[HSE06 hybrid DFT] C_O + H near the a-Al2O3/bixbyite-In2O3(001) interface, in bixbyite In2O3, 2.5 Å from interface 1 (remark: one site in one model; a metastable level; the passivant doesn't stay bonded at the defect; includes a wider rearrangement of the stack; its depth differs with its charge; this method missed its lab check): transition level above valence band of bixbyite In2O3 (+4/+3) = 1.18 eV